Simulation summary

## reaction MoO2(acac)* → MoO(acac)* + O* on Mo(321), acac: acetylacetonate
rev-vdW-DF2 results
Mo-O bond length in the transition state (breaking bond): 2.62 Å
modulus of the imaginary harmonic frequency of the transition structure on a rigid slab: 139 1/cm
Bader charge on the adsorbate in the transition state (net): -2.73 e
ΔZPE‡ (forward): -0.02 eV

## dissociation step MoO(OH)N(ad) → MoON(ad) + OH(ad) on β-Mo2N(001) with mixed Mo/N termination
rev-vdW-DF2 results
Mo-O bond length in the transition state (breaking bond): 2.49 Å
modulus of the imaginary harmonic frequency of the transition structure on a rigid slab: 182 1/cm
Bader charge on the adsorbate in the transition state (net): -1.49 e
ΔZPE‡ (forward): -0.01 eV